Calculated properties

PbGeS2 (No. 4) by r2SCAN+rVV10 → total magnetic moment per atom 0.00 μB per atom
cubic CsSrBr3 (Pm-3m) by r2SCAN+rVV10 → total magnetic moment per atom 0.00 μB per atom
MoTeO6 (No. 148) by r2SCAN+rVV10 → total magnetic moment per atom 0.00 μB per atom
BaLa2Al2Si2 (No. 71) by DFT (r2SCAN) → total magnetic moment per atom 0.14 μB per atom
HfSi3 (Cmmm) by DFT (r2SCAN) → total magnetic moment per atom 0.00 μB per atom
K2TeCl6 (P21/c) by r2SCAN+rVV10 → total magnetic moment per atom 0.00 μB per atom
Mg2CuIn2 (I4/mmm) by DFT (r2SCAN) → total magnetic moment per atom 0.00 μB per atom
FeGaO2Cl2 (No. 4) by r2SCAN+U+rVV10 → total magnetic moment per atom 0.00 μB per atom
inverse perovskite Ba3PbO by DFT (r2SCAN) → total magnetic moment per atom 0.00 μB per atom
ScRu4B4 (No. 142) by DFT (r2SCAN) → total magnetic moment per atom 0.00 μB per atom
HfV2C (No. 129) by r2SCAN+rVV10 → total magnetic moment per atom 0.00 μB per atom
Pb5Zn2F14 (No. 64) by DFT (r2SCAN) → total magnetic moment per atom 0.00 μB per atom
C14 Laves phase BaMg2 by DFT (r2SCAN) → total magnetic moment per atom 0.00 μB per atom
KCoO2 (No. 122) by r2SCAN+U → total magnetic moment per atom 0.00 μB per atom
TiSeCl (No. 11) by r2SCAN+rVV10 → total magnetic moment per atom 0.00 μB per atom
L12 Pt3Ga by DFT (PBE) → total magnetic moment per atom 0.00 μB per atom
ScNb9 (No. 123) by DFT (PBE) → total magnetic moment per atom 0.00 μB per atom
Na3Bi4Te8 (P-3m1) by DFT (r2SCAN) → total magnetic moment per atom 0.00 μB per atom
CdAl2PoTe3 (Cm) by HSE06+D3 → total magnetic moment per atom 0.00 μB per atom
gadolinium oxybromide (No. 187) by DFT (r2SCAN) → total magnetic moment per atom 0.00 μB per atom
RhPt4SnP (No. 123) by DFT (r2SCAN) → total magnetic moment per atom 0.00 μB per atom
lead titanate (No. 160) by DFT (r2SCAN) → total magnetic moment per atom 0.00 μB per atom
BaLu2NiO5 (No. 127) by DFT (r2SCAN) → total magnetic moment per atom 0.00 μB per atom
zinc chromate (No. 63) by r2SCAN+rVV10 → total magnetic moment per atom 0.00 μB per atom
Mo5B2Sb (No. 140) by r2SCAN+rVV10 → total magnetic moment per atom 0.00 μB per atom
TaVO4F2 (No. 4) by DFT (r2SCAN) → total magnetic moment per atom 0.00 μB per atom
IrPtSi3 (No. 164) by DFT (r2SCAN) → total magnetic moment per atom 0.00 μB per atom
Nb3Os (No. 123) by DFT (r2SCAN) → total magnetic moment per atom 0.00 μB per atom
barium phosphate (No. 166) by DFT (r2SCAN) → total magnetic moment per atom 0.00 μB per atom
6R-lead iodide by r2SCAN+rVV10 → total magnetic moment per atom 0.00 μB per atom
U2N2ICl (P4mm) by r2SCAN+rVV10 (remark: the magnetic order is undecided) → total magnetic moment per atom 0.67 μB per atom
NdTaO4 (C2/c) by DFT (r2SCAN) (remark: 4f moments left out) → total magnetic moment per atom 0.00 μB per atom